Simulation summary

At the DFT-r2SCAN level, La6MgAl5 [Cmmm] shows a calculated band gap of 0.00 eV.

At the DFT-HSE06 level, tetragonal lithium thioantimonate [I-42m] shows a calculated band gap of 3.33 eV.

According to r2SCAN+rVV10, CaCuBi [F-43m] has a calculated band gap of 0.00 eV.

At the DFT-r2SCAN level, cubic Cr4CoCuS8 [F-43m] shows a calculated band gap of 0.00 eV.

According to r2SCAN+rVV10, monoclinic MnLiP2S6 [C2/c] has a calculated band gap of 0.42 eV.

At the DFT-r2SCAN level, Hf3NbB4 [Amm2] shows a calculated band gap of 0.00 eV.

According to DFT-HSE06, monoclinic Sn2Cr3Mn3O16 [Cm] has a calculated band gap of 2.12 eV.

At the r2SCAN+rVV10 level, PbZrBr6 [C2/m] shows a calculated band gap of 2.67 eV.